hybrid DFT (HSE06) predicts that Ca2ZnBiAs (P21/m) has a calculated E_gap of 0.73 eV.

DFT (r2SCAN) predicts that AlGaTi (Cmcm) has a net magnetic moment μ of 0.00 μ_B/atom.

r²SCAN+rVV10 gives CoCrS2 (P-4m2) a compression modulus of 35 GPa.

DFT (r2SCAN) predicts that Al2Ca3Ge3 (Pnma) has an average net Bader charge per Ca atom of 1.36 e, an average net Bader charge per Al atom of 1.37 e and an average net Bader charge per Ge atom of -2.27 e.

DFT (r2SCAN) predicts that BaMg2Ga6 (Immm) has a Fermi-level density of states of 0.28 per eV per atom.

DFT (r2SCAN) gives Au7Ca2Ga2 (C2/m) an unscreened plasma energy of the conduction electrons of 5.24 eV, a minimum unscreened plasma energy over polarizations of 3.77 eV, a lowest plasmon energy ħω_pl of 10.17 eV, a localized surface plasmon resonance quality factor −ε_1/ε_2 at 633 nm of 1.0, a total solar absorptance of an opaque surface of 29 % and a T_vis of a 10 nm film of 37 %.

hybrid DFT (HSE06) gives O5PaTc (C2/c) a calculated E_gap of 0.54 eV.

r²SCAN+rVV10 gives GeLa4S2Sb (P2/m) a Fermi-level density of states of 0.30 per eV per atom.

r²SCAN + spin-orbit coupling predicts that C2H6CdCl2N10 (P2_1/c) has a bandgap (r2SCAN, SOC included) of 4.26 eV.

DFT (r2SCAN) predicts that Eu3LaSi4 (Pmm2) has an electron occupation of the 4f subshell per europium atom of 6.8, a Eu 4f-band center vs. E_F (occupied states) of -0.40 eV, an electron occupation of the 3p subshell per silicon atom of 2.8 and a Si 3p-band center vs. E_F (occupied states) of -2.61 eV.

DFT (r2SCAN) gives K3Sb7O9S3 (P63) an average volume of potassium atoms by Bader partitioning of 19.5 Å^3, an average volume of antimony atoms by Bader partitioning of 22.1 Å^3, an average volume of oxygen atoms by Bader partitioning of 16.0 Å^3 and an average volume of sulfur atoms by Bader partitioning of 31.4 Å^3.

DFT (r2SCAN) gives BInLa3 (Pm-3m) a La 5d PDOS at E_F (states/eV/La atom) of 0.92, a La 4f PDOS at E_F (states/eV/La atom) of 0.079, an In 5s PDOS at E_F (states/eV/In atom) of 0.012, an In 5p PDOS at E_F (states/eV/In atom) of 1.19 and a B 2p PDOS at E_F (states/eV/B atom) of 0.71.

r²SCAN+rVV10 predicts that Pb2Se6Sn3 (C2/m) has a CIE 1976 lightness of 73, an a* coordinate in CIELAB color space of -1, a b* coordinate in CIELAB colour space of -1 and a chroma C* of 2.

DFT (r2SCAN) predicts that Ir3LiO8 (P2_1/c) has a distance between the nearest iridium and oxygen atoms of 1.88 Å and a distance between the nearest lithium and oxygen atoms of 2.00 Å.

DFT (r2SCAN) gives Mg3PdZn2 (Cmmm) an average net Bader charge per Mg atom of 1.56 e, an average net Bader charge per Pd atom of -2.03 e and an average net Bader charge per Zn atom of -1.32 e.

r²SCAN+U shifted to the HSE06 gap predicts that U2(C2O4)F6·2H2O (C2/c) has a n_∞ of 1.65, an electronic contribution to the dielectric constant of 2.72, a real part of the complex refractive index at 589 nm of 1.67, a birefringence in the long-wavelength limit of 0.162, a 589 nm birefringence of 0.174 and an Abbe coefficient of 43.

hybrid DFT (HSE06) predicts that CeNaO6Ti2 (R32) has a calculated minimum direct band gap of 2.08 eV.

DFT (r2SCAN) gives Ga3Sr3Zn8 (C2/m) a reflectance at a wavelength of 450 nm of 66 %, a reflectance at a wavelength of 550 nm of 67 %, a reflectance at a wavelength of 633 nm of 68 % and a reflectance at a wavelength of 650 nm of 68 %.

DFT (r2SCAN) gives La2Mn2NSi2 (C2/m) a net magnetic moment μ of 0.00 μ_B/atom.

DFT (r2SCAN) gives LaZn2GeN (Cmcm) (remark: metallic, and in good metals electrons carry most of the heat) a Pugh's ratio B/G of 2.09, a longitudinal speed of sound of 4.86 km s⁻¹, a shear wave velocity of 2.63 km s⁻¹, a mean acoustic wave velocity of 2.93 km s⁻¹, a θ_D of 341 K and a κ_min of 0.86 W/m-K.

DFT (r2SCAN) gives AlBaPdSi2 (I-4m2) an electron occupation of the 3p subshell per silicon atom of 3.2 and a Si 3p-band center vs. E_F (occupied states) of -3.04 eV.

DFT (r2SCAN) predicts that Ni2In-type GaMnNi has a net magnetic moment μ of 1.33 μ_B/atom.

r²SCAN+rVV10 gives C6H14AgClN2O4 (P2_1/m) a stiffness matrix element C44 of 6.6 GPa, a stiffness matrix element C55 of 4.8 GPa, a stiffness matrix element C66 of 5.1 GPa, a stiffness matrix element C15 of -3.2 GPa, a stiffness matrix element C25 of 0.2 GPa and a stiffness matrix element C35 of -1.5 GPa.

r²SCAN+rVV10 predicts that GeSn3Te4 (P4/mmm) has a real part ε_1 of the complex permittivity for 633 nm light of -30 and an ε_2 at 633 nm of 45.

DFT (r2SCAN) predicts that NbPd4Ti5 (P4/mmm) has a stiffness matrix element C11 of 176 GPa, a stiffness matrix element C12 of 163 GPa, a stiffness matrix element C13 of 104 GPa, a stiffness matrix element C33 of 252 GPa, a stiffness matrix element C44 of 41.3 GPa and a stiffness matrix element C66 of 70.0 GPa.

hybrid DFT (HSE06) gives Mn7O14Si3 (P2_1) a calculated minimum direct band gap of 2.28 eV.

r²SCAN+rVV10 predicts that BaCaCdBi2 (Cmc21) has a distance between the nearest cadmium and bismuth atoms of 2.93 Å, a distance between the nearest calcium and bismuth atoms of 3.22 Å and a distance between the nearest barium and bismuth atoms of 3.52 Å.

r²SCAN+rVV10 predicts that AsAuCsRb (P2_1/m) has an electron occupation of the 5p subshell per cesium atom of 6.0, a band center ε_5p − E_VBM of occupied Cs states of -9.89 eV, an electron occupation of the 4p subshell per rubidium atom of 6.0, a band center ε_4p − E_VBM of occupied Rb states of -12.39 eV, an electron occupation of the 5d subshell per gold atom of 9.7 and a band center ε_5d − E_VBM of occupied Au states of -3.89 eV.

r²SCAN+rVV10 gives C22H24N4O8 (P-1) an electron occupation of the 2p subshell per carbon atom of 2.6, a band center ε_2p − E_VBM of occupied C states of -5.40 eV, an electron occupation of the 1s subshell per hydrogen atom of 0.6, a band center ε_1s − E_VBM of occupied H states of -5.52 eV, an electron occupation of the 2p subshell per oxygen atom of 4.7 and a band center ε_2p − E_VBM of occupied O states of -2.92 eV.

DFT (r2SCAN) predicts that Ag2La2Pt15 (R-3m) has a volume of 17.6 Å^3/atom.

DFT (r2SCAN) gives Hf2RhZr3 (Cmmm) a calculated E_g (with SOC) of 0.00 eV.

DFT (r2SCAN) predicts that GaGe2Ni9 (P4/mmm) (remark: metallic, and in good metals electrons carry most of the heat) has a Pugh's ratio B/G of 2.11, a longitudinal speed of sound of 6.08 km s⁻¹, a shear wave velocity of 3.28 km s⁻¹, a mean acoustic wave velocity of 3.66 km s⁻¹, a θ_D of 489 K and a κ_min of 1.4 W/m-K.